DFT results

According to transition-state theory on rev-vdW-DF2//r2SCAN+rVV10, the reaction O-H* + HfCl4 → O-HfCl3* + HCl at a full inhibitor layer of (dimethylamino)trimethylsilane (bound by SiMe3(NMe2) + H* → SiC3H9* + C2H7N; 2.7 per nm²) on amorphous MoO3 with 4.1 OH per nm² (a model of molybdenum's native oxide) (1.46 nm² cell, gas at 10 Pa) (remark: not checked against measurements; a surface atom is drawn up, over an unknown barrier; from a constrained structure, not a true saddle; one patch of a glass that a learned potential made; the products lie above the transition state; with estimated vibrations) has an Arrhenius activation energy at 250 °C, relative to the adsorbed state of 0.49 eV, a log10 of the rate constant from the adsorbed state in s⁻¹ at 250 °C of 8.4 and a log10 of the reaction probability at 250 °C of -4.4.

According to PBEsol ΔSCF on r2SCAN+rVV10 geometries, a surface W atom (bonded to 10 W, and to O of the adsorbate; 0.1 Å above the adsorbate-free surface's top heavy atom) beside reacted W(CO)6 (split into C5O5W (on W) and CO (on W)) on bare (110)-oriented tungsten surface (adsorbed at a surface density of 0.88 × 10¹⁴ per cm²) (remark: its lab check passed, but had no case like this; other products may be lower) has a W 4f7/2 core-level binding energy (CLBE, Fermi-level reference, aligned to one measured peak) of 31.40 eV and a W 4f7/2 relative binding energy (substrate line set to zero) of 0.01 eV.

According to PBE0-D3(BJ)//ωB97X-D3(BJ), gaseous MoCl(CO)2 (name: dicarbonylchloromolybdenum) (remark: not checked against measurements) has an anion vertical detachment energy of 2.83 eV.

At the RPBE + defect scattering theory level, the Vac_Al defect in cubic OsAl (#221) (remark: not checked against measurements; spin-orbit coupling would change it) shows a residual resistivity increase per at.% of defects, dilute limit of 5.89 μΩ cm per at.%.

At the optB88-vdW//rev-vdW-DF2 level, CH3O adsorbed on Al/Sc-terminated Al3Sc(111) (remark: the same calculation in rev-vdW-DF2 missed its lab check) shows a formation energy w.r.t. CH4(g) + H2O(g) + H2(g) of -0.71 eV.

At the r2SCAN + Boltzmann transport with a constant mean free path level, hexagonal PbNb3S6 (#193) (r2SCAN-relaxed structure) (remark: this method missed its lab check; so anisotropic that a polycrystal's value can lie far from the mean; numerically unsure, as it hardly conducts in one direction) shows an apparent Hall density at T = 295 K based on the magnitude of the average RH of 0.562 ×10²² cm⁻³.

According to LAK on r2SCAN geometries, an In atom (neighbours O at 2.10, 2.11, 2.14, 2.21 and 2.38 Å; nearest metal Zn at 2.75 Å; 5.88 Å from the defect) at an O vacancy holding one H (charge 0; as H on metal; the missing O was bonded to 2 In and 1 Ga; nearest metals Ga at 1.6 Å, In at 2.3 Å, In at 3.2 Å, Ga at 3.3 Å and In at 3.6 Å) in amorphous InGaZnO4 with a low mass density of 4.75 g cm⁻³ (remark: not checked against measurements; a learned potential made the glass; the isotropic part lacks core polarization; this form is never the stable one in HSE06) has a ¹¹⁵In Fermi contact hyperfine coupling of 92.0 MHz, a ¹¹⁵In HFCC (smallest-magnitude principal component) of 89.0 MHz, a ¹¹⁵In HFCC (intermediate-magnitude principal component) of 89.0 MHz and a largest-magnitude principal value of the ¹¹⁵In hyperfine tensor of 99.0 MHz.

At the rev-vdW-DF2 level, the reaction Ru(chd)(CO)3* → Ru(cyclo[CH2CHCHCHCHCH])(CO)3* + H* on Ru(0001) precovered with 7.5 O per nm² (1.59 nm² cell, chd: 1,3-cyclohexadiene) shows a d(C–H) at the transition state for the bond being cleaved of 1.53 angstrom, a TS imaginary mode frequency with a frozen slab (absolute value) of 832 cm-1, a net QTAIM charge on the adsorbate in the transition state of -0.41 e and a ZPE correction to the forward barrier of -0.21 eV.

According to r2SCAN+rVV10, initially bare Ir(111), after adsorbing 5.2 I per nm² (0.76 nm² cell) has a mean net atomic charge (Bader) before modification, surface Ir that gains 1 added I neighbours of -0.07 e, a ⟨q_Bader⟩ after modification, surface Ir coordinated by 1 added I of -0.03 e, a dbb(Ir–Ir), mean over intact back bonds, before modification, surface Ir bonded to 1 added I of 2.699 angstrom and a mean bond distance from surface Ir carrying 1 added I to its back-bonded Ir neighbors, intact bonds, after modification of 2.699 angstrom.

At the r2SCAN ΔSCF on r2SCAN+rVV10 geometries level, a C atom (bonded to 3 H and C; one of 2 alike) of intact adsorbed acetylacetone (enol) on bare (111)-oriented copper surface (adsorbed at a surface density of 1.14 × 10¹⁴ per cm²) (remark: its lab check passed, but had no case like this) shows a C 1s core-level binding energy (CLBE, Fermi-level reference, aligned to one measured peak) of 285.01 eV.

At the transition-state theory on rev-vdW-DF2//r2SCAN+rVV10 (no better than guessing on published processes) level, the initial uptake of tetrakis(dimethylamido)hafnium after the inhibitor aniline (100 Pa; a layer with a one-molecule gap in each cell wherever it stays) on bare W(110) versus amorphous Si2N2O with 1.7 NH2, 3.4 OH and 3.4 NH per nm² (precursor at 10 Pa) (remark: this method missed its lab check on sticking probabilities; first steps on ideal surfaces, not a film's selectivity; one patch of a glass that a learned potential made; the slab has a lower form; this approach missed its lab check on selectivity; uptake on W(110) may be too high) shows a log10 of the relative uptake rate on W(110) versus Si2N2O at 150 °C of 2.5, a log10 of the relative uptake rate on W(110) versus Si2N2O at 250 °C of 4.5 and a log10 of the relative uptake rate on W(110) versus Si2N2O at 350 °C of 5.9.

According to RPBE on rescaled r2SCAN geometries, a free-standing [110] nanowire (d = 1.83 nm) of cubic RhAl (#221) (84 atoms/cell, cell formula Al42Rh42) has a N(EF) of 0.370 states/(eV atom).

According to r2SCAN+rVV10, a 2-atom Ni cluster on bare GaN(10-10) (lowest flat-lying form) has a closest Ni···Ni contact within the cluster of 2.29 angstrom, a d_min to surface N of 1.91 angstrom, a cluster net charge from Bader analysis of 0.36 e, a Σm_Hirshfeld over the cluster atoms (spin only) of 2.2 μB and a metal–support adhesion energy of the whole cluster, with the free cluster held in its adsorbed shape (positive if bound) of 4.96 eV.

At the ωB97M-V//ωB97X-D3(BJ) level, the gas-phase electron-impact dissociative ionization WCl4 + e⁻ → Cl⁺ + WCl3 + 2e⁻ (remark: not checked against measurements) shows a thermodynamic energy threshold E_thr at 0 K of 16.79 eV.

According to r2SCAN+rVV10 with PBEsol's Born charges and ε∞, a (100) superlattice of rutile TiO2 and HfO2 (2 and 2 cation planes in turn, stress-free, space group Pc, the ideal rutile cell's axes, single domain at 0 K and fixed strain) (remark: this method missed its lab check; the cell is polar, so this may be a frozen ferroelectric's response; undoped rutile TiO2 comes out much too soft) has a smallest eigenvalue of the static dielectric tensor of 34.6, a middle eigenvalue of the static dielectric tensor of 36.5 and a static relative permittivity εr (maximum principal value) of 44.3.

At the r2SCAN+SOC + Boltzmann transport with a constant mean free path level, cubic Sr4Bi3 (#220) (r2SCAN-relaxed structure) (remark: the same calculation in r2SCAN missed its lab check; without dispersion, so weakly bound layers or chains may lie too far apart) shows an ordinary low-field Hall coefficient RH at 295 K (negative for electrons) of 13.2 ×10⁻¹⁰ m³/C.

According to HSE06-D3//r2SCAN+rVV10, adsorbed Cl2 on rutile TiO2(110) after chlorination to 2.6 terminal plus 2.6 bridging Cl per nm² (molecularly adsorbed at 0.87 per nm²) (remark: not checked against measurements; depends on the slab's thickness) has an adsorption energy E_ads (negative = exothermic) of -0.79 eV.

According to r2SCAN + Landauer transport, the hcp Ru(0001) / P63/mmc Al3Ir(11-20) junction (layers listed bottom to top, 17:2 commensurate supercell, up to 2.5% strain, close-packed directions misaligned by 9° between successive crystals) (remark: this method missed its lab check on sharp joins of pure metals; an idealized interface; sensitive to the cell, as the crystal has few channels) has a RA product of 6.31 fΩ m², an average reflection probability R for electrons incident from the lower Ru side of 93.5 %, a mean electron reflection probability for incidence from the upper Al3Ir of 44.3 % and an areal Landauer conductance of 0.1090 ×10¹⁵ S/m².

At the r2SCAN level, a Si dangling bond (backed by three O) near the interface of SiO2 on Si(001) (model 2) (2.6 Å into the amorphous SiO2 from interface 1, total charge 0, reaction: Si-H + NH3 → Si-NH2 + H2) (remark: one path at one site in one model; not checked against measurements) shows an initial-state energy relative to the isolated neutral passivated site and gas-phase NH3 of -0.19 eV, an energy at the top of the reaction barrier, taking the isolated uncharged passivated site plus NH3 in vacuum as zero of 1.98 eV and a product-state energy referenced to the isolated neutral passivated defect and gaseous NH3 of -0.37 eV.

At the RPBE on rescaled rev-vdW-DF2 geometries level, a single substitutional Cu impurity in the surface plane of Mo(111) (remark: the same calculation in rev-vdW-DF2 missed its lab check on pure metals; reference state: run without spin, though it may be magnetic) shows an E_segr from a like site at 5.2 Å depth to this site (negative if exothermic) of -1.60 eV.

According to DD-r2SCAN, the Vac_C defect in cubic diamond (C) (lowest-energy configuration for each charge state) (remark: the spin is unsure) has a charge-state transition level (+/0) referenced to the VBM of 0.67 eV, a dε(+1/0)/dP, referenced to the VBM of 1 meV/GPa and a pressure coefficient of EC − ε(+1/0) of 4 meV/GPa.

According to PBEsol, a single zirconium atom adsorbed on the Al/Zr-terminated (001) face of ZrAl in the CrB structure (bulk-terminated surface) (remark: the same calculation in r2SCAN missed its lab check on pure metals' adatoms; its lowest form is Zr on Al's site plus Al adatom; a lower path may exist; this ideal face wouldn't be stable in equilibrium) has a migration barrier across [100] of 2.13 eV, a ΔE_mig (⊥ [100], relative to lowest metastable state on path) of 1.67 eV and an E_saddle (⊥ [100], relative to the unreconstructed defect) of 1.06 eV.

According to rev-vdW-DF2, a δ-Ni2Si(100) slab with one atom of its terminating Ni plane replaced by Ru (lattice constants ordered b < a < c) has a vertical offset of Ru above the highest atoms of the clean substrate of 0.21 angstrom, a Δr(Ru) relative to the lattice site of 0.21 angstrom, a Ru–Si nearest-neighbour distance of 2.35 angstrom, a Ru–Ni nearest-neighbour distance of 2.61 angstrom, a net charge on ruthenium (Bader partitioning) of -0.52 e and a largest shift in a host atom's position of 0.08 angstrom.

According to PBE0-D3(BJ), the gas-phase reaction TaMe5 + H2S → TaMe4(SH) + CH4 (remark: not checked against measurements) has a 298 K reaction enthalpy of -128.6 kJ mol⁻¹ and a reaction entropy change at 298 K, 1 bar of 4 J/(mol K).